{"compound": "Ge4Se6Si", "space_group": "Cc", "method": "r2SCAN+rVV10", "Ge 4s electron count per atom (filled states)": 1.9, "mean energy of the filled germanium 4s states measured from the valence band edge [eV]": -6.97, "Ge 4p electron count per atom (filled states)": 1.9, "Si 3p electron count per atom (filled states)": 2.3, "Se 4p electron count per atom (filled states)": 4.4, "mean energy of the filled selenium 4p states measured from the valence band edge [eV]": -3.14}
{"compound": "MgAl2GeN4", "space_group": "I-42m", "method": "r2SCAN", "Al 3p electron count per atom (filled states)": 0.9, "mean energy of the filled aluminum 3p states measured from the valence band edge [eV]": -2.89, "Ge 4s electron count per atom (filled states)": 0.9, "mean energy of the filled germanium 4s states measured from the valence band edge [eV]": -9.52, "Ge 4p electron count per atom (filled states)": 1.2, "mean energy of the filled germanium 4p states measured from the valence band edge [eV]": -3.49}
{"compound": "C11H15N5O3", "space_group": "P-1", "method": "r2SCAN+rVV10", "N 2p electron count per atom (filled states)": 3.6, "mean energy of the filled nitrogen 2p states measured from the valence band edge [eV]": -5.91}
{"compound": "CeIr2P2Th", "space_group": "P-3m1", "method": "r2SCAN", "Ce 5d electron count per atom (filled states)": 2.3, "Ce 5d-band center vs. EF (occupied states) [eV]": -3.18, "Ce 4f electron count per atom (filled states)": 1.1, "Ce 4f-band center vs. EF (occupied states) [eV]": -0.81, "Th 6d electron count per atom (filled states)": 2.6, "Th 6d-band center vs. EF (occupied states) [eV]": -3.28}
{"compound": "NaV2O4", "space_group": "C2/c", "method": "r2SCAN+U", "V 3d electron count per atom (filled states)": 3.0, "mean energy of the filled vanadium 3d states measured from the valence band edge [eV]": -3.46, "O 2p electron count per atom (filled states)": 5.0, "mean energy of the filled oxygen 2p states measured from the valence band edge [eV]": -4.47}
{"compound": "CsF4KTl2", "space_group": "P2/m", "method": "r2SCAN", "Tl 6p electron count per atom (filled states)": 0.5, "mean energy of the filled thallium 6p states measured from the valence band edge [eV]": -2.93, "F 2p electron count per atom (filled states)": 5.7, "mean energy of the filled fluorine 2p states measured from the valence band edge [eV]": -2.25}
{"compound": "Br8CaGe3", "space_group": "R-3m", "method": "r2SCAN+rVV10", "Ge 4s electron count per atom (filled states)": 2.0, "mean energy of the filled germanium 4s states measured from the valence band edge [eV]": -6.10, "Ge 4p electron count per atom (filled states)": 1.6, "Br 4p electron count per atom (filled states)": 5.4, "mean energy of the filled bromine 4p states measured from the valence band edge [eV]": -2.27}
{"compound": "Au2SbY5", "space_group": "I4/mcm", "method": "r2SCAN", "Y 4d electron count per atom (filled states)": 2.1, "Y 4d-band center vs. EF (occupied states) [eV]": -1.81, "Au 5d electron count per atom (filled states)": 9.5, "Au 5d-band center vs. EF (occupied states) [eV]": -5.13, "Sb 5s electron count per atom (filled states)": 1.5, "Sb 5s-band center vs. EF (occupied states) [eV]": -9.77}
{"compound": "Cs2MoO2S2", "space_group": "C2/c", "method": "r2SCAN+rVV10", "Cs 5p electron count per atom (filled states)": 6.0, "mean energy of the filled cesium 5p states measured from the valence band edge [eV]": -7.13, "Mo 4d electron count per atom (filled states)": 4.1, "mean energy of the filled molybdenum 4d states measured from the valence band edge [eV]": -3.78, "O 2p electron count per atom (filled states)": 4.8, "mean energy of the filled oxygen 2p states measured from the valence band edge [eV]": -3.09}
{"compound": "Co2PdSe4", "space_group": "C2/m", "method": "r2SCAN", "Co 3d electron count per atom (filled states)": 7.8, "Co 3d-band center vs. EF (occupied states) [eV]": -1.81, "Pd 4d electron count per atom (filled states)": 9.0, "Pd 4d-band center vs. EF (occupied states) [eV]": -3.21, "Se 4p electron count per atom (filled states)": 4.4, "Se 4p-band center vs. EF (occupied states) [eV]": -4.04}
{"compound": "FrHgLaSe3", "space_group": "Cmcm", "method": "r2SCAN+rVV10", "La 5d electron count per atom (filled states)": 1.8, "La 4f electron count per atom (filled states)": 0.2, "mean energy of the filled lanthanum 4f states measured from the valence band edge [eV]": -0.71, "Hg 5d electron count per atom (filled states)": 9.9, "mean energy of the filled mercury 5d states measured from the valence band edge [eV]": -6.37, "Se 4p electron count per atom (filled states)": 4.9}
{"compound": "B2CLa2Ru2", "space_group": "C2/m", "method": "r2SCAN", "La 5d electron count per atom (filled states)": 2.0, "La 5d-band center vs. EF (occupied states) [eV]": -2.53, "La 4f electron count per atom (filled states)": 0.2, "La 4f-band center vs. EF (occupied states) [eV]": -1.96, "Ru 4d electron count per atom (filled states)": 7.1, "Ru 4d-band center vs. EF (occupied states) [eV]": -3.27}
{"compound": "YScCr2B8", "space_group": "Pmc21", "method": "r2SCAN", "Y 4d electron count per atom (filled states)": 2.1, "Y 4d-band center vs. EF (occupied states) [eV]": -4.09, "Sc 3d electron count per atom (filled states)": 1.8, "Sc 3d-band center vs. EF (occupied states) [eV]": -3.24, "Cr 3d electron count per atom (filled states)": 5.0, "Cr 3d-band center vs. EF (occupied states) [eV]": -2.67}
{"compound": "Rb2NaPuCl6", "space_group": "P21/c", "method": "r2SCAN+U", "Rb 4p electron count per atom (filled states)": 6.0, "mean energy of the filled rubidium 4p states measured from the valence band edge [eV]": -10.10, "Pu 6d electron count per atom (filled states)": 1.8, "Pu 5f electron count per atom (filled states)": 5.2, "mean energy of the filled plutonium 5f states measured from the valence band edge [eV]": -0.54, "Cl 3p electron count per atom (filled states)": 5.6}
{"compound": "Mg2RhSr", "space_group": "Cmcm", "method": "r2SCAN", "Rh 4d electron count per atom (filled states)": 9.1, "Rh 4d-band center vs. EF (occupied states) [eV]": -1.87}
{"compound": "RaLa2H8", "space_group": "Immm", "method": "r2SCAN", "La 5d electron count per atom (filled states)": 1.9, "mean energy of the filled lanthanum 5d states measured from the valence band edge [eV]": -2.44, "La 4f electron count per atom (filled states)": 0.2, "mean energy of the filled lanthanum 4f states measured from the valence band edge [eV]": -1.45, "H 1s electron count per atom (filled states)": 1.3, "mean energy of the filled hydrogen 1s states measured from the valence band edge [eV]": -2.25}
{"compound": "LiSbTe3O12", "space_group": "P2", "method": "r2SCAN", "Te 5p electron count per atom (filled states)": 1.3, "mean energy of the filled tellurium 5p states measured from the valence band edge [eV]": -5.44, "O 2p electron count per atom (filled states)": 5.0, "mean energy of the filled oxygen 2p states measured from the valence band edge [eV]": -2.35}
{"compound": "CaO8PuV2", "space_group": "I-4m2", "method": "r2SCAN+U", "O 2p electron count per atom (filled states)": 4.8, "mean energy of the filled oxygen 2p states measured from the valence band edge [eV]": -2.08}
{"compound": "Sc3Si", "space_group": "Pnma", "method": "r2SCAN", "Sc 3d electron count per atom (filled states)": 1.8, "Sc 3d-band center vs. EF (occupied states) [eV]": -1.26, "Si 3p electron count per atom (filled states)": 3.5, "Si 3p-band center vs. EF (occupied states) [eV]": -2.57}
{"compound": "CNb2Ni2Ti2", "space_group": "I-4m2", "method": "r2SCAN", "Ti 3d electron count per atom (filled states)": 2.9, "Ti 3d-band center vs. EF (occupied states) [eV]": -1.96, "Nb 4d electron count per atom (filled states)": 4.2, "Nb 4d-band center vs. EF (occupied states) [eV]": -2.40, "Ni 3d electron count per atom (filled states)": 8.8, "Ni 3d-band center vs. EF (occupied states) [eV]": -2.25}
{"compound": "Br3CsInRb", "space_group": "Cmmm", "method": "r2SCAN+rVV10", "Cs 5p electron count per atom (filled states)": 6.0, "mean energy of the filled cesium 5p states measured from the valence band edge [eV]": -9.03, "Rb 4p electron count per atom (filled states)": 6.0, "mean energy of the filled rubidium 4p states measured from the valence band edge [eV]": -11.77, "In 5s electron count per atom (filled states)": 1.7, "mean energy of the filled indium 5s states measured from the valence band edge [eV]": -4.10}
{"compound": "BYF (BaY2F8)", "space_group": "I-42m", "method": "r2SCAN", "Ba 5p electron count per atom (filled states)": 5.9, "mean energy of the filled barium 5p states measured from the valence band edge [eV]": -7.85, "Y 4d electron count per atom (filled states)": 1.0, "mean energy of the filled yttrium 4d states measured from the valence band edge [eV]": -1.65, "F 2p electron count per atom (filled states)": 5.6, "mean energy of the filled fluorine 2p states measured from the valence band edge [eV]": -0.95}
{"compound": "Cr3Cu2S8Ti", "space_group": "R-3m", "method": "r2SCAN", "Cu 3d electron count per atom (filled states)": 9.6, "Cu 3d-band center vs. EF (occupied states) [eV]": -2.19, "Cr 3d electron count per atom (filled states)": 4.7, "Cr 3d-band center vs. EF (occupied states) [eV]": -2.32, "Ti 3d electron count per atom (filled states)": 2.6, "Ti 3d-band center vs. EF (occupied states) [eV]": -3.23}
{"compound": "DyTlZn", "space_group": "P63/mmc", "method": "r2SCAN", "Dy 5d electron count per atom (filled states)": 2.3, "Dy 5d-band center vs. EF (occupied states) [eV]": -2.14, "Zn 3d electron count per atom (filled states)": 9.9, "Zn 3d-band center vs. EF (occupied states) [eV]": -7.54, "Tl 6s electron count per atom (filled states)": 1.4, "Tl 6s-band center vs. EF (occupied states) [eV]": -7.38}